When K2VBr2F4 (space group I4/mmm) is calculated with r²SCAN, the heat of formation is -2.7 eV/atom.
When beta-MgMoO4 (space group C2/m) is calculated with r²SCAN, the density ρ is 3.81 g/cm^3, the energy relative to competing phases is -46 meV/atom and the cohesive energy is 5.61 eV/atom.
When CuHgReO4 (space group F-43m) is calculated with r²SCAN, the net magnetic moment μ is 0.0 μ_B/atom.
We ran G0W0 with the Bethe-Salpeter equation (from r2SCAN) on hexagonal BaBeSiO4 (space group P63) (remark: estimated for the indirect exciton, with the direct one at 6.90 eV) and found that its calculated optical bandgap at the G0W0/BSE level is 6.77 eV.
We ran r²SCAN on tetragonal Pt5InP (space group P4/mmm) and found that its density ρ is 16.87 g/cm^3, its energy relative to competing phases is -26 meV/atom, its cohesive energy is 5.39 eV/atom and its N(EF) is 0.18 per eV per atom.
In the lab, Ba2BiInSe5 (Cmc21) shows a density of 6.049 g/cm³ (single crystal, 293 K, X-ray density, single-crystal X-ray diffraction). We ran r²SCAN on Ba2BiInSe5 (space group Cmc21) and found that its density ρ is 5.90 g/cm^3, its energy relative to competing phases is -34 meV/atom and its cohesive energy is 3.82 eV/atom.
When trigonal MgV2O3 (space group P-3m1) is calculated with r2SCAN+rVV10, the heat of formation is -2.5 eV/atom.
When tetragonal SrPbTi2O6 (space group P4mm) is calculated with r2SCANh, the calculated direct band gap is 3.35 eV, the density ρ is 6.62 g/cm^3 and the energy relative to competing phases is 10 meV/atom.
When triclinic MnCrF6 (space group P-1) is calculated with GGA-PBE, the calculated Eg is 0.3 eV.
We ran r2SCAN+U+rVV10 on tetragonal Cs3CoBr5 (space group I4/mcm) and found that its calculated direct band gap is 3.12 eV.
We ran HSE on monoclinic TaNBr2 (space group P21/m) and found that its calculated Eg is 2.8 eV.
Experimentally, BaCl2 (Pnma) has a formation enthalpy of -855 kJ/mol (298 K). We ran GGA-PBE on fluorite-type BaCl2 and found that its heat of formation is -2.6 eV/atom.
When Ba4Nb2O9 (space group Cm) is calculated with r²SCAN, the heat of formation is -3.1 eV/atom.
We ran r2SCAN+D4 on NbBr4 (space group Fdd2) and found that its heat of formation is -1.0 eV/atom.
When SrRuH3 (space group Pm-3m) is calculated with r²SCAN, the mass loss as H2 in the first decomposition step is 1.58 %.
When FeCo2Ni2Al3 (space group Fmmm) is calculated with r²SCAN, the net magnetic moment μ is 0.8 μ_B/atom.
When K4Ti3O8 (space group R-3m) is calculated with r²SCAN, the heat of formation is -2.8 eV/atom.
When LiGaO2 (space group P3221) is calculated with r²SCAN, the heat of formation is -2.1 eV/atom.
When tetragonal CaBe2N2 (space group I4/mcm) is calculated with HSE, the calculated direct band gap is 3.78 eV, the density ρ is 2.73 g/cm^3 and the energy relative to competing phases is -90 meV/atom.
When SrTa2O3(BO3)2 (space group R32) is calculated with r²SCAN, the volume is 12 Å³ per atom.
When triclinic (SOCl2)2(Cl2) (space group P-1) is calculated with r2SCAN+rVV10, the net magnetic moment μ is 0.0 μ_B/atom.
We ran r2SCAN+U on NaFe2NbO6 (space group R3) and found that its highest magnetic moment on any atom is 3.94 μ_B, its volume magnetization μ0M is 0.00 T and its energy advantage of parallel spin alignment over the best alternative arrangement is -113 meV per magnetic atom.
When monoclinic Ba4ZnRuO8 (space group C2/m) is calculated with r²SCAN, the heat of formation is -2.3 eV/atom.
We ran r2SCAN+D4 on SbSe2F6 (space group P-1) and found that its volume is 17 Å³ per atom.